DFT results

crystal  case  functional  ⟨d(S–Ti)⟩ for bonds to the surface [Å]  average total Bader charge of the largest chemisorbed fragment of a molecule [e]  inhibitor-induced change in the dipole moment of the cell, relative to the uninhibited surface, positive if its positive end points away from the surface [e Å]
clean (100) surface of TiN  inhibitor layer of benzenethiol (bound by PhSH → C6H5S* + ½ H2), 1.78 nm² supercell, coverage of 0.6 molecules/nm²  r2SCAN+rVV10  2.74  -0.70  -0.35